Calculated properties

| crystal | space group | method | remark | lowest energy change on exchanging the positions of two dissimilar atoms [eV] |
|---|---|---|---|---|
| DyCuBi2 | P4/nmm, tetragonal | r²SCAN | another defect is cheaper | 2.60 |